Simulation summary

## Ge5Te6 (C2/c), temperature: 300
r²SCAN results
c-axis κ_lat at room temperature from first-principles Boltzmann transport (r²SCAN): 0.50 W/(m·K)

## Mg2ZnS3 (Cmc21), temperature: 300, grain: 20
r²SCAN results
c-axis κ_lat at room temperature from first-principles Boltzmann transport (r²SCAN): 16.20 W/(m·K)